Simulation summary

calcium gallium telluride CaGa2Te4 (space group Cccm, orthorhombic), (011)-oriented surface; r2SCAN+rVV10; ionisation energy 5.75 eV
β-LiGaO2, (010)-oriented surface; DFT (r2SCAN); ionisation energy 6.60 eV
MgNiGeO4 (space group Imma, orthorhombic), (001)-oriented surface; r2SCAN+U; ionisation energy 6.98 eV
lithium gadolinium phosphide Li3GdP2 (space group P-3m1, trigonal), (0001)-oriented surface; DFT (r2SCAN); ionisation energy 3.00 eV
BaGeTeO6 (space group P-6c2, hexagonal), (0001)-oriented surface; r2SCAN+rVV10; ionisation energy 4.19 eV
CdIn4P4S (space group R3m, rhombohedral), (11-20)-oriented surface; DFT (r2SCAN); ionisation energy 5.48 eV
GeSiO4 (space group P3_121, trigonal), (01-12)-oriented surface; r2SCAN+rVV10; ionisation energy 8.33 eV
ScIn3O6 (space group Ia-3), (111) surface; DFT (r2SCAN); ionisation energy 6.35 eV
pyrochlore Ho2Ge2O7, (110)-oriented surface; DFT (r2SCAN) (remark: 4f levels left out); ionisation energy 6.07 eV
pyrochlore Cd2Ru2O7, (110)-oriented surface; DFT (r2SCAN); ionisation energy 5.88 eV
half-Heusler LiMgSb, (110)-oriented surface; r2SCAN+rVV10; ionisation energy 4.63 eV
thallium palladium bromide Tl2PdBr4 (space group P4/mmm, tetragonal), (100)-oriented surface; r2SCAN+rVV10; ionisation energy 5.17 eV
scandium aluminum oxide Sc3AlO6 (space group R-3, rhombohedral), (21-31)-oriented surface; DFT (r2SCAN); ionisation energy 6.06 eV
cobalt titanium oxide CoTiO3 (space group R-3, rhombohedral), (0001)-oriented surface; DFT (r2SCAN); ionisation energy 4.55 eV
monoclinic NiWO4, (010)-oriented surface; DFT (r2SCAN); ionisation energy 6.50 eV
Mg4ZnSe5 (space group P21), (100) surface; DFT (r2SCAN); ionisation energy 6.54 eV
lithium rhodium hydride Li3RhH4 (space group Cmcm, orthorhombic), (010)-oriented surface; DFT (r2SCAN); ionisation energy 2.72 eV
AgSbTeO6 (space group P-31c, trigonal), (0001)-oriented surface; DFT (r2SCAN); ionisation energy 6.02 eV
HgCdTeSe (space group I212121), (001) surface; r2SCAN+rVV10; ionisation energy 5.70 eV
MgInBr3 (space group Pnma), (001) surface; r2SCAN+rVV10; ionisation energy 5.76 eV
Ge2As2Te5 (space group P-3m1, trigonal), (0001)-oriented surface; r2SCAN+rVV10; ionisation energy 4.88 eV
Cd5Se4S (space group P3m1, trigonal), (11-20)-oriented surface; r2SCAN+rVV10; ionisation energy 6.08 eV
Ruddlesden–Popper Sr3Ti2O7 (space group I4/mmm, tetragonal), (001)-oriented surface; r2SCAN+U; ionisation energy 4.04 eV
NaGe3P3 (space group Pmc2_1, orthorhombic), (010)-oriented surface; DFT (r2SCAN); ionisation energy 4.75 eV
Ba-Bi compound Ba4Bi3 (space group I-43d, cubic), (100)-oriented surface; DFT (r2SCAN); ionisation energy 2.54 eV
Mg2AsN3 (space group Cmc2_1, orthorhombic), (100)-oriented surface; DFT (r2SCAN); ionisation energy 4.50 eV
silver mercury aluminum telluride AgHg2AlTe4 (space group I-42m, tetragonal), (001)-oriented surface; r2SCAN+rVV10; ionisation energy 5.34 eV
Rb2AgNbS4 (space group Fddd), (001) surface; DFT (r2SCAN); ionisation energy 4.89 eV
RaCrO4 (space group I41/a), (112) surface, no spin; DFT (r2SCAN); ionisation energy 6.99 eV
sodium gold oxide NaAuO2 (space group P2_1/c, monoclinic), (100)-oriented surface; DFT (r2SCAN); ionisation energy 2.33 eV
Nd8YCr7O24 (space group P-1), (02-3) surface; DFT (r2SCAN) (remark: 4f levels left out); ionisation energy 4.62 eV
lanthanum iridium oxide La6IrO12 (space group R-3, rhombohedral), (0001)-oriented surface; DFT (r2SCAN); ionisation energy 5.05 eV